Computed values

crystal	space group	theory	calculated band gap [eV]	measured
CuBe2GaTe4	I-4	HSE06	1.61	-
rock-salt MnTe	Fm-3m	HSE06	0.93	MnTe (NiAs type, P63/mmc): band gap 1.3 eV (bulk crystal)
MgZnS2	Pna21	DD-RSH-CAM with spin-orbit coupling	4.90	-
Cs2AgGaF6	Fm-3m	HSE06+D3	4.90	-
Li2P2S6	P2_1/c	HSE06	2.84	-
HfAsSe	Immm	HSE06	0.00	-
ScP3O9	Cc	HSE06	7.39	-
Ti3Sn7O20	Cmmm	DD-r²SCANH with spin-orbit coupling	4.03	-
chalcopyrite BeSnAs2	-	r²SCAN+rVV10	0.94	-
trirutile Cr2TeO6	-	r²SCAN+U	2.15	-
kotoite-type Mg3(BO3)2	-	DD-r²SCANH	9.58	-
Tl2Cu2SnTe4	Ibam	HSE06	0.00	-
CeTeO5	C2/c	HSE06	3.15	-
CaAl2P2	P6_3/mmc	r2SCAN	0.54	-
ScGeTe4	Cmc2_1	HSE06	0.00	-
MgSb2Te4	R-3m	r²SCAN+rVV10	0.57	-